At the LAK on r²SCAN geometries level, a Ga atom (bonded to 4 O at 1.82 to 1.85 Å) in amorphous InGaZnO4 of low density (5.53 g/cm³) (defect-free, quenched sample 7) (remark: such values missed their lab check; a learned potential made the glass) shows a ⁷¹Ga C_Q of -7.2 MHz.